Al(C2H5)Cp adsorbed on Al/Sc-terminated Al3Sc(111) by RPBE//rev-vdW-DF2 (remark: the same calculation in rev-vdW-DF2 missed its lab check; some starts fell apart, so it may be short-lived) → formation energy (against Al(s), CH4(g) and H2(g)) 8.01 eV
CCHCHCC adsorbed on CoAl(110) exposing both Al and Co atoms by optB88-vdW//rev-vdW-DF2 (remark: the same calculation in rev-vdW-DF2 missed its lab check) → formation energy (against CH4(g) and H2(g)) 5.86 eV
interstitial F in amorphous In-Ga-Zn oxide (In:Ga:Zn = 1:1:4), at a site where it rests at charge -1 as a fluoride ion, with F bonded to Zn at 1.92 Å, In at 2.11 Å, Fermi level at the conduction band minimum, against ½F2 by DD-PBE0 (remark: a learned potential made the glass; not checked against measurements; one site in one model) → formation energy (charge -1) -3.39 eV
amorphous gallium zinc oxide (1:5 Ga:Zn) with one O replaced by Cl, E_F = E_C, relative to ½Cl2 and ½O2, O site with Zn neighbors at 1.82, 2.05, 2.12 and 2.18 Å in the pristine host by HSE (remark: a learned potential made the glass; not checked against measurements; one site in one model; in a larger cell the conduction band may take its electrons) → formation energy (charge -1) 1.75 eV